DFT results

We ran LAK on tetragonal Fe1 Mn1 Nb2 [P4/mmm, no. 123] (remark: doubtful) and found that its mean Fermi velocity ⟨vF⟩ is 4.685 10⁵ m/s.
We ran GGA-PBEsol on trigonal Mg1 Se2 Te2 Zn3 [P3m1, no. 156] and found that its calculated direct band gap is 0.711 eV.
When tetragonal Mg2 N4 Si1 Sn1 [I-4, no. 82] (+1.6% uniaxial strain along [001]) is calculated with r²SCAN, the me* is 0.27 m0.
When a sheet of CrAsS4 (+0.75% biaxial strain in its plane) is calculated with SCAN (remark: not the ground state), the electron affinity (EA) is 5.61 eV.
When trigonal Mo1 Se3 Te1 W1 [P3m1, no. 156] (-2.25% uniaxial strain along [11-20]) is calculated with rev-vdW-DF2, the a-axis lattice constant is 3.353 angstrom, the unit cell dimension c is 13.35 angstrom, the ρ_calc is 8.347 g cm⁻³, the ⟨dNN⟩ is 2.568 angstrom, the minimum distance from Te to its nearest neighbors is 2.712 angstrom and the maximum distance from Te to its first-shell neighbors is 2.727 angstrom.
When Al2SeS [Pmn21] (-0.8% uniaxial strain along [100]) is calculated with GGA-PBE, the a-axis lattice constant is 3.715 angstrom, the b-axis length is 9.348 angstrom, the unit cell dimension c is 5.820 angstrom, the ρ_calc is 2.711 g cm⁻³, the ⟨dNN⟩ is 2.378 angstrom and the minimum distance from Se to its nearest neighbors is 2.445 angstrom.
We ran HSE06@PBE on trigonal Se3 Te1 W2 [P3m1, no. 156] (-1% biaxial strain in the (0001) plane) and found that its calculated direct band gap is 1.863 eV.
We ran SCAN on monoclinic Ge4 Se3 Te1 [Pm, no. 6] and found that its me* is 0.28 m0.
When rhombohedral Ge1 Si1 [R3m, no. 160] (+1% biaxial strain in the (0001) plane) is calculated with GGA-PBEsol, the E(ε) − E(0) is 2.506 meV atom⁻¹ and the average of the two in-plane principal stresses (tension taken as positive) is 1.858 GPa.
We ran r²SCAN+rVV10 on YAlN2 [R-3m] and found that its calculated band gap is 1.10 eV.
We ran GGA-PBEsol on orthorhombic C3 Mo1 Nb1 Ta1 [Imm2, no. 44] and found that its cell volume per atom is 10.7 Å³/atom.
When rhombohedral Mg1 O2 Zn1 [R-3m, no. 166] (-1% biaxial strain in the (0001) plane) is calculated with GGA-PBE, the cell volume per atom is 9.8 Å³/atom.